DFT results

[r2SCAN+rVV10] SnZrF₆ [P2/c]: 1D u_rms(Zr) at 0 K = 0.034 angstrom, 1D u_rms(Sn) at 0 K = 0.041 angstrom, 1D u_rms(F) at 0 K = 0.065 angstrom
[r2SCAN] Sc₃S₂ [R3̄m]: 1D u_rms(Sc) at 0 K = 0.048 angstrom, 1D u_rms(S) at 0 K = 0.047 angstrom
[r2SCAN+rVV10] In₂SrP₂ [P6₃/mmc]: 1D u_rms(Sr) at 0 K = 0.043 angstrom, 1D u_rms(In) at 0 K = 0.040 angstrom, 1D u_rms(P) at 0 K = 0.050 angstrom
[r2SCAN+U] Ba3Mn2ZrO9 [P63/mmc]: 1D u_rms(Ba) at 0 K = 0.035 angstrom, 1D u_rms(Mn) at 0 K = 0.034 angstrom, 1D u_rms(Zr) at 0 K = 0.031 angstrom, 1D u_rms(O) at 0 K = 0.056 angstrom
[r2SCAN+U] CsFe₃Se₂O₆F₆ [P3̄m1]: 1D u_rms(Cs) at 0 K = 0.049 angstrom, 1D u_rms(Fe) at 0 K = 0.040 angstrom, 1D u_rms(Se) at 0 K = 0.040 angstrom, 1D u_rms(O) at 0 K = 0.063 angstrom, 1D u_rms(F) at 0 K = 0.070 angstrom
[r2SCAN+U] Ni₂MgO₃ [Immm]: 1D u_rms(Mg) at 0 K = 0.047 angstrom, 1D u_rms(Ni) at 0 K = 0.037 angstrom, 1D u_rms(O) at 0 K = 0.051 angstrom
[r2SCAN+U] MgFeCr4O8 [Cm]: 1D u_rms(Mg) at 0 K = 0.048 angstrom, 1D u_rms(Fe) at 0 K = 0.044 angstrom, 1D u_rms(Cr) at 0 K = 0.036 angstrom, 1D u_rms(O) at 0 K = 0.050 angstrom
[r2SCAN+rVV10] Lu₂CAt₂ [P3̄m1]: 1D u_rms(Lu) at 0 K = 0.033 angstrom, 1D u_rms(C) at 0 K = 0.064 angstrom, 1D u_rms(At) at 0 K = 0.034 angstrom
[r2SCAN] Mg₂CaP₂ [P3̄m1]: 1D u_rms(Ca) at 0 K = 0.052 angstrom, 1D u_rms(Mg) at 0 K = 0.056 angstrom, 1D u_rms(P) at 0 K = 0.050 angstrom
[r2SCAN] Sn₂TiO₆ [P4₂/mnm]: 1D u_rms(Ti) at 0 K = 0.039 angstrom, 1D u_rms(Sn) at 0 K = 0.030 angstrom, 1D u_rms(O) at 0 K = 0.053 angstrom
[r2SCAN] VHfP [Pnma]: 1D u_rms(Hf) at 0 K = 0.027 angstrom, 1D u_rms(V) at 0 K = 0.037 angstrom, 1D u_rms(P) at 0 K = 0.042 angstrom
[r2SCAN+U] Zn2CrV3O8 [R-3]: 1D u_rms(Zn) at 0 K = 0.040 angstrom, 1D u_rms(Cr) at 0 K = 0.036 angstrom, 1D u_rms(V) at 0 K = 0.038 angstrom, 1D u_rms(O) at 0 K = 0.051 angstrom
[r2SCAN] InSbO₄ [Cmmm]: 1D u_rms(In) at 0 K = 0.032 angstrom, 1D u_rms(Sb) at 0 K = 0.029 angstrom, 1D u_rms(O) at 0 K = 0.055 angstrom
[r2SCAN+U] AlCrMoO6 [P42nm]: 1D u_rms(Al) at 0 K = 0.044 angstrom, 1D u_rms(Cr) at 0 K = 0.036 angstrom, 1D u_rms(Mo) at 0 K = 0.030 angstrom, 1D u_rms(O) at 0 K = 0.051 angstrom
[r2SCAN+rVV10] Ge₂SeS [Pmc2₁]: 1D u_rms(Ge) at 0 K = 0.049 angstrom, 1D u_rms(Se) at 0 K = 0.045 angstrom, 1D u_rms(S) at 0 K = 0.055 angstrom
[r2SCAN] KPrSe₂O₈ [P2₁/c]: 1D u_rms(K) at 0 K = 0.063 angstrom, 1D u_rms(Pr) at 0 K = 0.034 angstrom, 1D u_rms(Se) at 0 K = 0.037 angstrom, 1D u_rms(O) at 0 K = 0.065 angstrom
[r2SCAN+rVV10] CrSbS3 [Pnma]: 1D u_rms(Cr) at 0 K = 0.042 angstrom, 1D u_rms(Sb) at 0 K = 0.042 angstrom, 1D u_rms(S) at 0 K = 0.050 angstrom
[r2SCAN+rVV10] CuAsO₄ [C2/m]: 1D u_rms(Cu) at 0 K = 0.039 angstrom, 1D u_rms(As) at 0 K = 0.034 angstrom, 1D u_rms(O) at 0 K = 0.052 angstrom
[r2SCAN] Au₂V [Immm]: 1D u_rms(V) at 0 K = 0.043 angstrom, 1D u_rms(Au) at 0 K = 0.032 angstrom
[r2SCAN] BiYO₄ [P2/c]: 1D u_rms(Y) at 0 K = 0.035 angstrom, 1D u_rms(Bi) at 0 K = 0.028 angstrom, 1D u_rms(O) at 0 K = 0.057 angstrom
[r2SCAN+U] Y3VO5(OH)3 [P21/m]: 1D u_rms(Y) at 0 K = 0.035 angstrom, 1D u_rms(V) at 0 K = 0.036 angstrom, 1D u_rms(O) at 0 K = 0.058 angstrom, 1D u_rms(H) at 0 K = 0.143 angstrom
[r2SCAN] CuGeSiP₃ [Cm]: 1D u_rms(Cu) at 0 K = 0.045 angstrom, 1D u_rms(Ge) at 0 K = 0.040 angstrom, 1D u_rms(Si) at 0 K = 0.048 angstrom, 1D u_rms(P) at 0 K = 0.047 angstrom
[r2SCAN] Al₁₂SrO₁₉ [P6₃mc]: 1D u_rms(Sr) at 0 K = 0.039 angstrom, 1D u_rms(Al) at 0 K = 0.042 angstrom, 1D u_rms(O) at 0 K = 0.049 angstrom
[r2SCAN] FeCo₂S₄ [Fd3̄m]: 1D u_rms(Co) at 0 K = 0.037 angstrom, 1D u_rms(Fe) at 0 K = 0.043 angstrom, 1D u_rms(S) at 0 K = 0.046 angstrom
[r2SCAN] MgBe2As2 [P-3m1]: 1D u_rms(Mg) at 0 K = 0.063 angstrom, 1D u_rms(Be) at 0 K = 0.072 angstrom, 1D u_rms(As) at 0 K = 0.040 angstrom
[r2SCAN+rVV10] Bi₂Mg₂Sr [P3̄m1]: 1D u_rms(Sr) at 0 K = 0.047 angstrom, 1D u_rms(Mg) at 0 K = 0.062 angstrom, 1D u_rms(Bi) at 0 K = 0.036 angstrom
[r2SCAN+rVV10] Be₂MgTe₃ [Cc]: 1D u_rms(Mg) at 0 K = 0.060 angstrom, 1D u_rms(Be) at 0 K = 0.072 angstrom, 1D u_rms(Te) at 0 K = 0.039 angstrom
[r2SCAN] perovskite-type CdGeO₃: 1D u_rms(Cd) at 0 K = 0.035 angstrom, 1D u_rms(Ge) at 0 K = 0.033 angstrom, 1D u_rms(O) at 0 K = 0.054 angstrom
[r2SCAN] Sn₂Sc [I4₁/amd]: 1D u_rms(Sc) at 0 K = 0.049 angstrom, 1D u_rms(Sn) at 0 K = 0.040 angstrom
[r2SCAN+U] FeTlCs₂F₆ [Fm3̄m]: 1D u_rms(Cs) at 0 K = 0.050 angstrom, 1D u_rms(Tl) at 0 K = 0.040 angstrom, 1D u_rms(Fe) at 0 K = 0.043 angstrom, 1D u_rms(F) at 0 K = 0.088 angstrom
[r2SCAN] MnNiSe₂ [P3̄m1]: 1D u_rms(Ni) at 0 K = 0.047 angstrom, 1D u_rms(Mn) at 0 K = 0.050 angstrom, 1D u_rms(Se) at 0 K = 0.041 angstrom
[r2SCAN] VScBa₂O₆ [Fm3̄m]: 1D u_rms(Ba) at 0 K = 0.035 angstrom, 1D u_rms(Sc) at 0 K = 0.046 angstrom, 1D u_rms(V) at 0 K = 0.042 angstrom, 1D u_rms(O) at 0 K = 0.058 angstrom